DFT results

formula	system	theory	remark	result
Ru substituting for Al at the coincidence θ-CuAl₂–TaN interface (Al-terminated CuAl₂(001), Ta-terminated WC-type TaN(0001))	1.08 nm² of interface per solute atom, surface cell ratio 3:15, relative rotation 15°, residual TaN strain 0.1% / -3.7%	RPBE	not checked against measurements; an idealized interface, with no sites tried inside the TaN	energy change on moving the solute from a substitutional site in bulk CuAl₂ to the most stable segregation site -1.00 eV
Zr_Al at the (101)[010] symmetric tilt grain boundary in θ-CuAl₂	solute swapped for an Al atom 2.9 Å from the plane of the boundary, one per 0.92 nm² of boundary area	r²SCAN	not checked against measurements; a lower structure of the clean boundary exists; the solute relaxes over 1 Å off that site	energy change on moving the solute from a substitutional site in bulk CuAl₂ to the segregation site -0.10 eV